Relaxed structures from a DFT study of the etch step *Ga + *OH + HF(g) → *Ga-F + H2O(g) (HF turning OH into H2O, with its F going to Ga) on amorphous InGaZnO4 with 6.9 OH per nm²

They can include metastable forms and reference structures, such as a clean host or a free molecule. Learned potentials proposed many of the starting structures, and made any amorphous part.

A slab (FGa12H13In12O54Zn12), relaxed in r2SCAN+rVV10 with the first 49 atoms held:
104
Lattice="10.829 0 0 0.3179 10.7511 0 0 0 25" pbc="T T F"
H 6.159 1.301 6.038
H 9.985 6.903 6
O 6.706 1.677 6.732
H 1.831 8.44 6.737
O 10.09 6.826 6.95
O 8.868 9.608 7.05
H 6.772 5.285 7.134
O 2.513 8.651 7.381
H 3.297 10.146 7.561
Zn 3.717 7.121 7.902
Zn 6.086 3.032 8.03
O 6.423 4.947 7.963
O 2.601 5.678 8.016
In 7.698 0.346 8.124
Zn 0.766 6.134 8.088
Ga 9.493 8.29 8.071
O 3.888 10.652 8.162
O 5.386 7.717 8.442
O 4.489 2.702 9.114
O 0.259 7.92 9.051
O 1.716 3.176 9.243
Zn 1.709 9.127 9.236
Ga 4.83 9.322 9.173
O 7.258 2.042 9.269
In 2.622 1.39 9.402
H 9.552 5.044 9.396
O 10.501 5.272 9.447
O 6.345 10.305 9.376
O 8.415 7.617 9.45
In 3.377 4.463 9.578
In 6.727 6.307 9.645
O 9.246 10.389 9.787
O 0.994 0.127 9.881
O 3.435 8.629 10.243
In 5.629 1.426 10.6
O 8.09 4.944 10.619
O 4.987 5.459 10.582
Ga 10.218 0.599 10.681
O 9.913 2.411 10.734
Zn 8.079 2.971 10.749
In 10.23 7.105 10.838
In 7.68 9.351 10.783
In 0.573 3.853 10.89
O 3.678 0.929 11.12
O 2.184 5.177 11.183
Zn 4.381 7.154 11.381
O 6.287 7.765 11.385
O 6.467 2.804 11.964
Zn 2.419 8.977 11.968
O 0.566 8.503 11.882
O 6.583 0.075 11.972
O 1.539 2.358 12.114
O 10.4 5.538 12.212
Zn 5.674 4.575 12.29
Ga 8.68 4.976 12.436
O 8.767 8.322 12.438
O 9.965 0.342 12.522
Ga 2.895 1.194 12.863
O 3.3 7.318 12.905
Ga 7.12 7.54 13.081
Ga 10.279 9.336 13.083
O 8.909 3.294 13.19
O 7.184 5.714 13.213
In 2.305 5.429 13.279
O 3.046 10.109 13.324
In 10.756 2.176 13.443
In 6.534 1.261 13.596
O 4.262 4.608 13.658
O 4.448 1.656 13.877
Zn 4.095 8.616 14.148
O 5.999 8.486 14.188
O 1.639 1.342 14.452
O 0.968 4.066 14.526
Ga 4.735 3.244 14.763
O 1.328 6.591 14.834
O 10.813 9.62 14.826
O 6.601 2.938 15.006
Ga 8.401 3.348 14.995
O 7.437 0.036 15.053
Zn 1.887 10.3 15.182
H 1.862 7.278 15.286
O 9.739 2.106 15.434
O 8.395 7.902 15.418
O 9.124 4.922 15.536
Ga 7.068 9.169 15.525
Zn 9.234 0.311 15.743
Ga 0.206 5.352 15.748
O 2.917 8.7 15.738
In 1.509 2.567 16.092
Zn 10.284 8.409 16.231
O 3.622 3.182 16.27
Ga 8.471 6.374 16.48
H 3.359 8.789 16.59
H 3.728 3.917 16.885
O 10.289 6.669 16.944
O 1.396 0.677 16.999
F 6.191 9.061 17.074
O 0.967 4.283 17.185
O 9.931 10.021 17.347
O 7.053 6.062 17.514
H 0.64 0.436 17.551
H 6.574 6.888 17.654
H 0.495 4.331 18.021
H 9.259 9.952 18.031
